First-principles data

the reaction Mo(PhEt)2* → Mo(cyclo[C(CHCH3)CHCHCHCHCH])(PhEt)* + H* on Mo(110), PhEt: ethylbenzene
functional: harmonic transition-state theory on optB88-vdW//rev-vdW-DF2
remark: the same calculation in rev-vdW-DF2 missed its lab check on barriers
log10 of the forward rate constant in s⁻¹ at 200 °C: 9.9
log10 of the forward rate constant in s⁻¹ at 300 °C: 10.5
log10 of the forward rate constant in s⁻¹ at 400 °C: 11.0
log10 of the reverse rate coefficient in s⁻¹ per surface site at 300 °C, for unit coverages of the reacting species: -18.8
base-10 logarithm of the reactive sticking coefficient at 300 °C: 0.0

surface reaction CH2C(CH2)CH2O_ads → CH2C(CH2)CHO_ads + H_ads on single-crystal Ru(0001)
functional: harmonic transition-state theory on optB88-vdW//rev-vdW-DF2
remark: the same calculation in rev-vdW-DF2 missed its lab check on barriers
log10 of the forward rate constant in s⁻¹ at 200 °C: 9.9
log10 of the forward rate constant in s⁻¹ at 300 °C: 10.5
log10 of the forward rate constant in s⁻¹ at 400 °C: 10.9
log10 of the reverse rate coefficient in s⁻¹ per surface site at 300 °C, for unit coverages of the reacting species: 6.0

NH2NH* → NHNH* + H* on Rh(111) precovered with 11.9 F/nm², A = 1.01 nm²
functional: harmonic transition-state theory on RPBE//rev-vdW-DF2
remark: the barrier may be too high, as the path starts above the reactants' lowest state
log10 of the forward rate constant in s⁻¹ at 200 °C: -19.8
log10 of the forward rate constant in s⁻¹ at 300 °C: -14.0
log10 of the forward rate constant in s⁻¹ at 400 °C: -9.9
log10 of the reverse rate coefficient in s⁻¹ per surface site at 300 °C, for unit coverages of the reacting species: -3.2

the reaction CH3C(CH3)OH* → CH3C(CH2)OH* + H* on Ir(111)
functional: harmonic transition-state theory on optB88-vdW//rev-vdW-DF2
remark: the same calculation in rev-vdW-DF2 missed its lab check on barriers
log10 of the forward rate constant in s⁻¹ at 200 °C: 7.6
log10 of the forward rate constant in s⁻¹ at 300 °C: 8.5
log10 of the forward rate constant in s⁻¹ at 400 °C: 9.1
log10 of the reverse rate coefficient in s⁻¹ per surface site at 300 °C, for unit coverages of the reacting species: 5.7

the reaction Ru(Me-amd)2* → Ru(Me-amd)* + Me-amd* on Al-terminated RuAl(100), Me-amd: N,N'-dimethylacetamidinate
functional: harmonic transition-state theory on r2SCAN+rVV10//rev-vdW-DF2
remark: the same calculation in rev-vdW-DF2 missed its lab check on barriers; the saddle has no imaginary mode on a rigid slab; the saddle is mainly another motion than the bond's breaking
log10 of the forward rate constant in s⁻¹ at 200 °C: -1.4
log10 of the forward rate constant in s⁻¹ at 300 °C: 1.4
log10 of the forward rate constant in s⁻¹ at 400 °C: 3.5
log10 of the reverse rate coefficient in s⁻¹ per surface site at 300 °C, for unit coverages of the reacting species: 0.7

scission of surface-bound Al(C2H5)3 into surface-bound Al(C2H5)2 and C2H5 on the Al/Sc termination of Al3Sc(111)
functional: harmonic transition-state theory on rev-vdW-DF2
remark: this method missed its lab check on barriers
log10 of the forward rate constant in s⁻¹ at 200 °C: 10.1
log10 of the forward rate constant in s⁻¹ at 300 °C: 10.4
log10 of the forward rate constant in s⁻¹ at 400 °C: 10.7
log10 of the reverse rate coefficient in s⁻¹ per surface site at 300 °C, for unit coverages of the reacting species: 7.8
base-10 logarithm of the reactive sticking coefficient at 300 °C: 0.0

H loss from CH2* to give CH* and H* on the Si-terminated (10-11) facet of hexagonal-phase MoSi2
functional: harmonic transition-state theory on r2SCAN+rVV10//rev-vdW-DF2
remark: the same calculation in rev-vdW-DF2 missed its lab check on barriers
log10 of the forward rate constant in s⁻¹ at 200 °C: 4.6
log10 of the forward rate constant in s⁻¹ at 300 °C: 6.1
log10 of the forward rate constant in s⁻¹ at 400 °C: 7.1
log10 of the reverse rate coefficient in s⁻¹ per surface site at 300 °C, for unit coverages of the reacting species: 5.9

CH3CH2CH2* → CH3CH2CH* + H* on Si-terminated HfSi(210) (b < c < a)
functional: harmonic transition-state theory on r2SCAN+rVV10//rev-vdW-DF2
remark: the same calculation in rev-vdW-DF2 missed its lab check on barriers
log10 of the forward rate constant in s⁻¹ at 200 °C: 7.0
log10 of the forward rate constant in s⁻¹ at 300 °C: 8.0
log10 of the forward rate constant in s⁻¹ at 400 °C: 8.7
log10 of the reverse rate coefficient in s⁻¹ per surface site at 300 °C, for unit coverages of the reacting species: 3.7